First-principles data

At the r2SCAN level, Ba3Cu2O5 (space group P222_1) shows a density of 5.70 g/cm³, an energy above competing phases of 110 meV/atom and a cohesive energy of 4.76 eV/atom.
At the r2SCAN level, Ag2InGe (space group P2_1/m) shows a volume of 20.3 Å³/atom.
At the r2SCAN+U level, AgCuFeO2ClF (space group P4/nmm) shows a net magnetic moment of 0.00 μB/atom.
At the r2SCAN level, ScFeSi (space group Pnma) shows a formation energy of -0.61 eV/atom.